First-principles data

Compound & Space group & Case & Method & Lowest optical phonon at the zone centre (negative if imaginary) [cm⁻¹] \\
\hline
Na2SrGeBr6 & R3 & - & DFT-r2SCAN & 49.26 \\
La2PSb & P4/mmm & on the lattice of La2AsSb & PET-OMat-S (machine-learned potential) & 46.41 \\